Calculated properties

zinc(II) oxide (ZnO), S on the O site, charge-neutral / HSE / S–Zn distance to the 3 nearest Zn neighbors 2.23 Å / stretching force constant between sulfur and each of its 3 nearest zinc atoms 7.5 eV/Å² / interatomic distance r(S–Zn) to the 4th closest Zn atom 2.26 Å / k$_{stretch}$(S–Zn) for the 4th nearest Zn 6.4 eV/Å²